crystal	symmetry	functional	remark	electron band mass [m_e]
KNaS	P63/mmc, hexagonal	r2SCAN	-	0.31
CsYCdI6	P312, trigonal	LDA	-	0.56
CsRbH4P2	Pm	r2SCAN	-	0.70
Cd6Zn2SSe7	P3m1	BEEF-vdW	-	0.07
Na2MoOF5	I4mm	BEEF-vdW	doubtful	6.93
La2OS2	Ibam, orthorhombic	PBEsol	-	0.43
Mg5Se2Te3	R3m	mTASK	doubtful	0.30
BaSrTiSe4	P21/m, monoclinic	SCAN+rVV10	-	1.31
Ba2AuN	R3m	LDA	-	0.23
Ca6ZrO8	Fm-3m, cubic	PBEsol	-	0.71
ordered BCl0.5Br2.5	Pm, monoclinic	vdW-DF	-	3.44
KCs2F3	I4/mmm, tetragonal	LDA	doubtful: it relaxed to a cell whose proportions differ from the given one's by over 8%	0.58
VIrGe	F-43m, cubic	LDA (VWN)	doubtful: the gap is so narrow that the bands may be inverted	0.35
Li2ScGaS4	I-4, tetragonal	r²SCAN+D3(BJ)-ATM	-	0.81
ordered Y2Se2.5S0.5	P-1, triclinic	r2SCAN	-	0.48
Rb2YScSeS3	Pm, monoclinic	PBEsol	doubtful	0.60
Cs3GaF6	P-1	WC	-	0.44
GaB2P3	Imm2, orthorhombic	PBEsol	-	0.32
RbCsZnO2	I4mm, tetragonal	HSE06	-	0.51
LuHBrI	P63mc, hexagonal	r²SCAN+rVV10	-	0.70
ordered Mg2Sn0.5Ge0.5O4	F-43m, cubic	PBEsol+D3(BJ)	-	0.29
RuNO2F6	Cmmm, orthorhombic	r²SCAN+rVV10	doubtful	6.14
NaAg4I5	I4/mmm, tetragonal	EV93	-	0.49
Au3AlRh2S6	C2/m	rSCAN	-	0.54